wurtzite GaN [P63mc], F on N's site next to a vacancy of Ga, net spin 1 μB at charge +2 and 2 μB at charge +1 | r2SCAN (remark: the spin is unsure; may be a broken-symmetry spin state; one charge would lose its carrier to a band; such values missed their lab check) | emission width at 0 K (electron capture at charge +2) 0.33 eV
β-Si3N4 [P63/m], O on N's site, on the N site with 3 Si neighbours at a mean 1.74 Å, net spin 1 μB at charge -2 and 0 μB at charge -3, in a metastable form at charge -3 | DD-r2SCAN (remark: it has rearranged away from the named sites; one charge is never the lowest (negative U); such values missed their lab check) | emission width at 0 K (hole capture at charge -3) 0.65 eV
monoclinic HfO2 [P21/c], vanadium (V, which isn't a vacancy) on Hf's site, net spin 2 μB at charge -1 and 3 μB at charge -2 | r2SCAN (remark: the host also self-traps holes; such values missed their lab check) | emission width at 0 K (hole capture at charge -2) 0.50 eV
c-Si, substitutional beryllium impurity (Be_Si), total magnetic moment 0 μB for q = 0 and 1 μB for q = -1 | HSE06 (remark: the spin is unsure; depends on the cell's size; such values missed their lab check) | emission width at 0 K (electron capture at charge 0) 0.03 eV | emission width at 0 K (hole capture at charge -1) 0.01 eV
4H-SiC, silicon-site silver (Ag_Si), at the h site of Si, total magnetic moment 1 μ_B for q = -2 and 0 μ_B for q = -3, metastable configuration for q = -3 | HISS (remark: such values missed their lab check) | emission width at 0 K (electron capture at charge -2) 0.37 eV | emission width at 0 K (hole capture at charge -3) 0.37 eV